Simulation summary

## NbW2Hf2N5 [Cm, no. 8]
r2SCAN results
density of states within about 0.2 eV of the Fermi energy: 0.290 states/eV per atom

## ordered AlP0.5As0.25Sb0.25 [Pmm2, no. 25], uniaxial strain ε = +1% along [010]
r2SCAN results
total energy per atom referenced to zero strain: 0.812 meV per atom
uniaxial stress (+ tensile, − compressive): 1.149 GPa